According to B2GP-PLYP-D3(BJ)//ωB97X-D3(BJ), the gas-phase dissociation GeMe3F → GeMe2F + CH3 (remark: not checked against measurements) has a ΔE_diss(0 K) of 3.43 eV.

At the transition-state theory on optB88-vdW//r2SCAN+rVV10 level, MoO2Cl2 adsorbed on a full inhibitor layer of hexafluoroacetylacetone (enol) (bound by Hhfac + NH2* → C5HO2F6* + NH3; 1.7 per nm²) on amorphous Si₃N₄ film surface with NH₂ and NH site densities of 4.3 and 4.3 nm⁻², respectively (1.16 nm² surface unit cell, gas-phase pressure of 10 Pa) (remark: not checked against measurements; one patch of a glass that a learned potential made; the slab has a lower form; with estimated vibrations) shows a log10 θeq of the intact molecule at 400 °C, neglecting reactions of -9.4.

According to DD-PBE0 on HSE06 geometries, the Cl_C defect in cubic diamond (C) (charge -1, spin 1, about C2v symmetry, nucleus: C with 4 C at 1.53 to 1.59 Å, 3.7 Å from the atom with the most spin, mean of 2 alike) has an isotropic ¹³C hyperfine coupling constant of 15.8 MHz, a b(¹³C) (where A∥ = a + 2b) of 0.52 MHz and a ∫(ρ↑ − ρ↓) dV over the atom's Voronoi cell of 0.013 electrons.

According to HSE06 on r2SCAN geometries, an In atom (bonded to 6 O; 3.82 Å from the defect) at interstitial H (charge -1; as a hydroxyl; nearest metals In at 2.4 Å, In at 2.5 Å, In at 2.6 Å, In at 2.8 Å and In at 3.1 Å) in am-In₂O₃ (remark: such values missed their lab check, which had only other elements; a learned potential made the glass; the structure isn't a minimum in HSE06; metals trap two of the electrons, and in HSE06 such forms are almost never as stable as charge +1; includes a lasting rearrangement of the glass) has a ¹¹⁵In NMR quadrupolar coupling parameter C_Q of 182 MHz.

According to ωB97M-V//ωB97X-D3(BJ), gaseous WO2(NEtMe) (name: (ethylmethylamido)dioxotungsten) (remark: not checked against measurements) has an adiabatic electron affinity (EA_a) of 1.81 eV.

At the LAK on r2SCAN geometries level, an O atom (bonded to 1 Ga and 2 Zn; 3.45 Å from the defect) at an O vacancy holding one H (charge +1; as H on metal; the missing O was bonded to 2 Ga and 2 Zn; nearest metals Ga at 1.8 Å, Zn at 2.0 Å, Ga at 2.5 Å, Zn at 2.7 Å and Zn at 2.9 Å) in amorphous gallium zinc oxide with an atomic Ga:Zn ratio of 1:1 (remark: such values missed their lab check; a learned potential made the glass) shows an oxygen-17 quadrupolar coupling C_Q of 4.49 MHz.

According to optB88-vdW//r2SCAN+rVV10, bis(cyclopentadienyl)cobalt adsorbed on O-covered TiN(111) (1 ML O in the sites the next N layer would occupy), 1/3 of the O carrying H (0.93 nm² supercell) (remark: not checked against measurements) has a molecular adsorption energy (negative if bound) of -1.08 eV.

At the transition-state theory on HSE06-D3(BJ)//r2SCAN+rVV10 level, the etch step *AsH + HF(g) → F (on 1 Ga) + *AsH-H (HF splitting its H-F bond) on GaAs(110), with one OH on each top Ga and one H on each top As (1.35 nm² surface cell) (remark: not checked against measurements; a higher saddle may lie on the way; the surface is metastable, as it has a lower form) shows a log10 of the reaction rate per free site (s⁻¹) from the gas at 1 Torr and 250 °C of -7.1, a log10 of the reaction rate per free site (s⁻¹) from the gas at 1 Torr and 600 °C of -3.4, a log10 of the rate constant (s⁻¹) from the adsorbed state at 25 °C of -17.4, a log10 of the rate constant (s⁻¹) from the adsorbed state at 250 °C of -4.7 and a log10 of the rate constant (s⁻¹) from the adsorbed state at 600 °C of 2.1.

According to LDA, layered hexagonal (held flat) AlN with Sc on 50% of the cation sites, with the dopants confined to every second basal plane (stress-free, Al24Sc24N48 cell) (remark: not checked against measurements) has an energy difference from the wurtzite phase, E − E_wurtzite of 24.0 meV per formula unit.

At the CCSD(T)//ωB97X-D3(BJ) level, the ionizing collision of an electron with a free GaH(OH₂) molecule producing Ga(OH₂) + H⁺ + 2e (remark: not checked against measurements) shows a thermochemical threshold at 0 K of 16.47 eV.

According to r2SCAN, Al-terminated D022 Al3V(001) with a flat, clean surface (primitive surface cell) (remark: not checked against measurements) has a fraction of electron reflection that is interband of 0.01.

At the r2SCAN+rVV10 level, w-GaN:Y with Y at 16.7% of cation sites ((0001) film, biaxial strain ε = -3%, one Ga₄₀Y₈N₄₈ quasirandom cell, no domain walls) shows a clamped-ion term e33^(0) of -1.00 C m⁻², an e33, ionic part of 1.68 C m⁻² and a clamped-ion elastic constant C33 of 429 GPa.

At the r2SCAN with spin–orbit coupling + Boltzmann transport with a constant mean free path level, Ta₂Si (I4/mcm) (geometry optimized at the r²SCAN level) (remark: not checked against measurements) shows a [ρ(B) − ρ(0)]/ρ(0) (orbital, B ⊥ J, mean of three axes, Bλ = 100 T nm) of 1.4 %, a [ρ(B) − ρ(0)]/ρ(0) (orbital, B ⊥ J, mean of three axes, Bλ = 1000 T nm) of 52 %, an orbital Δρ/ρ (B ∥ I, three-axis average, Bℓ = 100 T nm) of 0.77 % and an orbital Δρ/ρ (B ∥ I, three-axis average, Bℓ = 1000 T nm) of 15 %.

According to PBE0-D3(BJ), the gas-phase reaction SiH3(Me-amd) → SiH2(Me-amd) + H (Me-amd: N,N'-dimethylacetamidinato) has a R(Si-H_LG) in the reactant, LG = leaving group of 1.496 Å, a cumulative Wiberg-Mayer bond order of the leaving ligand to the remaining fragment of 0.90, a relaxed force constant of the breaking bond of 262 N/m, a net Bader charge on the leaving group in the reactant of -0.70 e and a De (frozen fragment geometries) of 393 kJ/mol.

According to r2SCAN+rVV10, the reaction Si-N + H2O → Si-OH + H-N of one molecule with one Si-N bond in hydrogenated amorphous silicon carbonitride (SiCN:H) with 39% H (modelled as Si36N22C28H54) (at one 1.72 Å bond picked as typical, with the attacked Si bonded to 4 N, and the leaving N to 3 Si at angles of 120° and 127° to the bond, at the transition state) (remark: the glass is a bond-switching model; other bonds change too; the attacked bond doesn't fully break) has an attacked-Si Bader charge of 3.08 e, an atoms-in-molecules (AIM) net charge of the leaving nitrogen of -2.20 e, a net Bader charge on the reacting molecule's O of -1.39 e and a QTAIM charge of the transferred H atom of 0.54 e.

According to scalar-relativistic r2SCAN, a pair of neutral Ca and Hf atoms in vacuum (lowest-lying state found, unrestricted orbitals) has a ⟨S^2⟩ at 0.7 Å separation of 2.01, a ⟨S^2⟩ at 0.8 Å separation of 2.02, a ⟨S^2⟩ at 0.9 Å separation of 2.01, a ⟨S^2⟩ at 1 Å separation of 0.00, a ⟨S^2⟩ at 1.1 Å separation of 2.00 and a ⟨S^2⟩ at 1.2 Å separation of 6.01.

At the r2SCAN level, the Mg_Al defect in Al (Fm3̄m) shows a ΔV_rel, 216-site supercell of 5.6 Å^3 and a minimum interatomic distance between the defect atom and Al of 2.86 Å.

At the HSE06 on r2SCAN+rVV10 geometries level, P42/nmc-phase Hf₀.₅Zr₀.₅O₂ whose cation sites are 6.25% Al and whose O sites are 1.56% vacant, the vacancies compensating the dopant (-3% biaxial strain relative to the polar phase's (111) plane, lowest-energy orientation for this phase, one Hf₁₅Zr₁₅Al₂O₆₃ SQS cell) (remark: not checked against measurements; the tetragonal cell is distorted, and is tetragonal only on average) shows a calculated E_gap (counting any defect levels) of 5.67 eV.

According to DD-PBE0 on HSE06 geometries, B_Si–Mg_Si in α-quartz SiO₂ (charge -2, spin 1/2, about C1 symmetry, nucleus: Si with 4 O at 1.59 to 1.64 Å, 3.73 Å from the atom with the most spin) has a ∫(ρ↑ − ρ↓) dV over the atom's Voronoi cell of 0.000 electrons.

At the transition-state theory on ωB97M(2)//PBE0-D3(BJ) level, the gas-phase reaction BiH2(NHMe) → BiH + MeNH2 (remark: not checked against measurements; the products need a change of spin) shows a log10 of the high-pressure-limit rate constant in s⁻¹ at 200 °C of -3.3, a log10 of the high-pressure-limit rate constant in s⁻¹ at 300 °C of -0.4 and a log10 of the high-pressure-limit rate constant in s⁻¹ at 400 °C of 1.7.

According to LAK on r2SCAN geometries, 3C-SiC:Sb (F-43m, [Sb] = 1.5×10²¹ cm⁻³, 3.12% of Si sites) (periodically repeated neutral dopants, lattice constants fixed at the undoped r2SCAN values, no SOC) (remark: the same calculation in HSE06 missed its lab check) has a calculated host band gap change from the same number of free electrons alone (jellium countercharge, no dopant atoms) of -0.051 eV, an optical effective mass of the undoped host with the same number of electrons added in a jellium background of 0.377 m₀ and an unscreened plasma frequency of the undoped host with the same number of electrons in a jellium background of 2.35 eV.

According to rev-vdW-DF2, H2 adsorbed on Rh(211) has a shortest H–Rh bond length between adsorbate and surface of 1.71 Å and a d(H–H) in the adsorbate of 0.91 Å.

At the r2SCAN level, an extra K atom in amorphous Nb2O5 (Fermi level at mid-gap) (remark: not checked against measurements; a learned potential made the glass) shows a preferred charge state of 1 e.

At the r2SCAN level, an O atom (bonded to 1 In, 1 Ga and 1 Zn; 3.90 Å from the defect) at an O vacancy (charge 0; the missing O was bonded to 1 In and 2 Zn; nearest metals Zn at 1.7 Å, Zn at 1.7 Å, In at 2.5 Å, Ga at 3.6 Å and Zn at 3.6 Å) in amorphous phase of InGaZnO₄ (270 K/ps quench) (remark: such values missed their lab check; a learned potential made the glass) shows an oxygen-17 quadrupolar coupling C_Q of 3.28 MHz and an EFG asymmetry parameter η of 0.54.

At the r2SCAN-D4//ωB97X-D3(BJ) level, gaseous Mo(PH3)⁻ (sextet, anion of: (phosphine)molybdenum) (remark: the quartet is spin-contaminated, so the true gap may differ much; the ion is at best metastable) shows an electronic energy of the quartet relative to the sextet of 0.35 eV.

According to r2SCAN, a Ga atom (bonded to 4 O; 3.73 Å from the defect) at an O vacancy holding one H (charge +1; as H on metal; the missing O was bonded to 3 Ga; nearest metals Ga at 1.8 Å, Ga at 1.8 Å, Ga at 2.2 Å, Ga at 3.5 Å and Ga at 3.9 Å) in amorphous indium gallium oxide with an atomic In:Ga ratio of 1:5 (remark: such values missed their lab check; a learned potential made the glass) has a NQCC C_Q for Ga-71 of 15.1 MHz and an EFG asymmetry parameter η of 0.79.

At the LAK on r2SCAN geometries level, an O atom (neighbours Zn at 1.96 Å (which has 4 O), In at 2.04 Å (5 O), In at 2.10 Å (6 O); 2.44 Å from the defect) at interstitial H (charge 0; as H on metal; nearest metals Zn at 1.7 Å, In at 2.6 Å, In at 2.7 Å, Zn at 3.0 Å and Ga at 3.0 Å) in amorphous In-Ga-Zn oxide (In:Ga:Zn = 3:1:2) (remark: a learned potential made the glass; the structure isn't a minimum in HSE06; this form is never the stable one in HSE06) shows an A_iso(¹⁷O) of -58.2 MHz, a smallest-magnitude ¹⁷O A-tensor principal component of -43.0 MHz, an intermediate-magnitude ¹⁷O A-tensor principal component of -43.3 MHz and a principal value of A(¹⁷O) with the largest magnitude of -88.4 MHz.

According to rev-vdW-DF2, Al(CH₂CHCH₂)(CH₃)* → Al(CH₃)* + CH₂CHCH₂* on Al/Rh-terminated RhAl(110) (remark: this method puts whole depositions too far uphill) has a ΔEr (each adsorbed species calculated separately) of -0.49 eV.

According to B2GP-PLYP-D3(BJ)//ωB97X-D3(BJ), the gas-phase dissociative electron attachment e⁻ + Ti(NEtMe)3 → Ti(NEtMe)2 + NEtMe⁻ (remark: not checked against measurements) has a thermochemical threshold at 0 K of 3.04 eV.

At the r2SCAN+rVV10 level, one Xe atom in borophosphosilicate glass with three B and two P to 14 Si (modelled as Si28B6P4O75) (at one cell's lowest site, centred 2.86 Å from the nearest atom of the undisturbed glass, closest contact Xe to O 3.22 Å, at rest) (remark: the glass is a bond-switching model) shows a Xe Bader charge of 0.05 e, a maximum displacement magnitude among the glass matrix atoms of 1.14 Å, a deformation energy of the glass of 0.16 eV and a strain energy still stored in the matrix after removal of the gas species of 0.04 eV.

According to HSE06 on r2SCAN+rVV10 geometries, α-PbO2-type TiO2 with 2 W for Ti and 1 Ti vacancy in 8 formula units (lowest arrangement found, stress-free, space group P1) (remark: not checked against measurements; the α-PbO2-type cell's phonons weren't tested) has a calculated E_gap of 4.11 eV.

According to r2SCAN+rVV10, a capacitor stack at 0 V (film: wurtzite AlN (0001), both electrodes: Re (0001)) (8 cation planes thick, hcp Re strained to fit the film, abrupt single-domain model) (remark: this method missed its lab check; includes any change in the interface's bonding) has a switching-induced shift of the electron injection barrier (P away from minus toward the electrode) of -0.25 eV, a ferroelectric modulation of the electron barrier height after scaling to a thick film (polarisation away from minus towards the electrode) of -0.24 eV and an effective interfacial screening length of -0.008 Å.